{"compound": "tetragonal Ba₅Pt₂Sn", "space_group": "I4/mcm, no. 140", "method": "r2SCAN", "minimum Pt–Pt interatomic distance [Å]": 2.91, "Ba–Pt nearest-neighbor distance [Å]": 3.32, "Ba–Sn nearest-neighbor distance [Å]": 3.68}
{"compound": "TlPuSn2I8", "space_group": "P2/m", "method": "r²SCAN+U", "Sn–I nearest-neighbor distance [Å]": 3.09, "Pu–I nearest-neighbor distance [Å]": 3.11, "Tl–I nearest-neighbor distance [Å]": 3.41}
{"compound": "monoclinic CsSrPS₄", "space_group": "P2₁/m, no. 11", "method": "r²SCAN+rVV10", "P–S nearest-neighbor distance [Å]": 2.03, "Sr–S nearest-neighbor distance [Å]": 2.98, "Cs–S nearest-neighbor distance [Å]": 3.51}
{"compound": "tetragonal AgAu₇Ga₂Sn₂", "space_group": "I4/mmm, no. 139", "method": "r2SCAN", "Au–Ga nearest-neighbor distance [Å]": 2.48, "Ag–Au nearest-neighbor distance [Å]": 2.80, "Au–Sn nearest-neighbor distance [Å]": 2.83}
{"compound": "AgTiF5", "space_group": "C2/c", "method": "r2SCAN", "Ti–F nearest-neighbor distance [Å]": 1.83, "Ag–F nearest-neighbor distance [Å]": 2.34}
{"compound": "LaAg3Ga2", "space_group": "Cmmm", "method": "r2SCAN", "Ag–Ga nearest-neighbor distance [Å]": 2.74, "minimum Ga–Ga interatomic distance [Å]": 2.74, "La–Ag nearest-neighbor distance [Å]": 3.17}
{"compound": "ThMgSi2", "space_group": "I41/amd", "method": "r2SCAN", "minimum Si–Si interatomic distance [Å]": 2.35, "Mg–Si nearest-neighbor distance [Å]": 2.77, "Th–Si nearest-neighbor distance [Å]": 3.08}
{"compound": "scheelite-type KIO₄", "method": "r2SCAN", "I–O nearest-neighbor distance [Å]": 1.78, "K–O nearest-neighbor distance [Å]": 2.78}
{"compound": "Cs2YZn3F12", "space_group": "R-3m", "method": "r2SCAN", "Zn–F nearest-neighbor distance [Å]": 1.94, "Y–F nearest-neighbor distance [Å]": 2.18, "Cs–F nearest-neighbor distance [Å]": 3.23}
{"compound": "C14H14N2Na2O5", "space_group": "Pc", "method": "r²SCAN+rVV10", "Na–O nearest-neighbor distance [Å]": 2.27}
{"compound": "monoclinic Sc₄ZrO", "space_group": "C2/c, no. 15", "method": "r2SCAN", "Sc–O nearest-neighbor distance [Å]": 2.23, "Sc–Zr nearest-neighbor distance [Å]": 3.17}
{"compound": "orthorhombic CuMn₂O₄", "space_group": "Imma, no. 74", "method": "r²SCAN+U", "Mn–O nearest-neighbor distance [Å]": 1.93, "Cu–O nearest-neighbor distance [Å]": 1.97}